rev-vdW-DF2 gives the solid phase of GeI4 (molecular crystal, space group Pa-3, 8 formula units per primitive cell, hypothetical packing copied from the Si analogue) a mean r(Ge–I) of 2.550 Å and a shortest nonbonded I...I distance between molecules of 4.04 Å.